DFT results

Formula, Case, Functional, Remark, Transition-state energy (relative to the separated reactants) [eV]
"amorphous SiO2 with 4.1 OH per nm², carrying the product of O-H* + Mo(cht)(CO)3 → O-Mo(CO)3(cht·H)*", "reaction Mo(CO)3(cht·H)* + H2 → MoH(CO)3(cht·H)* + H* (with that H on an atom that held the fragment), simulation cell cross-section 1.45 nm²", rev-vdW-DF2//r2SCAN+rVV10, not checked against measurements; a lower path may exist; one patch of a glass that a learned potential made; the reference surface relaxed to a lower form; the slab has a lower form, 1.23